| Formula | Space group | Functional | Remark | E_form [eV per atom] | expt. |
|---|---|---|---|---|---|
| ZrTeSe | P-3m1, #164 | rMS-RPBEl | doubtful: it includes the strain energy of another functional's geometry | -1.1 | - |
| IrCu5 | R32, #155 | PBEsol | - | 0.1 | - |
| CBrN | Imm2, #44 | PET-MAD-S 1.6+D3(BJ) (machine-learned potential) | - | 0.4 | CBrN (Pmmn): formation enthalpy = 33.58 kcal/mol (298 K) |
| Sc4AgZn2Al | C2, #5 | PET-MAD-S 1.6 (machine-learned potential) | - | -0.4 | - |
| La2In2Ge2O | I4/mmm, #139 | PBEsol | - | -0.9 | - |
| KAuH2S2 | Pm, #6 | PET-OMAD-S (machine-learned potential) | - | -0.4 | - |
| ScNi4Li | F-43m, #216 | HSE06 | doubtful: it includes the strain energy of another functional's geometry | -0.2 | - |
| PbHg4Se5 | I-4m2, #119 | SCAN | doubtful: it includes the strain energy of another functional's geometry | -0.2 | - |
| Y2HfCu6 | P6/mmm | LDA | doubtful: it includes the strain energy of another functional's geometry | -0.1 | - |
| Ni6Al5Ge | Cmmm, #65 | PBEsol | - | -0.6 | - |
| BaAl2ZrO6 | R-3, #148 | PBEsol | - | -3.2 | - |
| NbCoCu4 | F-43m, #216 | MACE-MPA-0 (machine-learned potential) | - | 0.1 | - |